DFT results

Rb<sub>2</sub>Li<sub>2</sub>ThS<sub>4</sub> in C2/m by r2SCAN+rVV10 → rubidium 4p occupation number per atom 6.0, normalized first moment of the occupied Rb 4p projected density of states about the VBM -10.00 eV, thorium 6d occupation number per atom 2.3, thorium 5f occupation number per atom 0.7, normalized first moment of the occupied Th 5f projected density of states about the VBM -0.75 eV, sulfur 3p occupation number per atom 5.0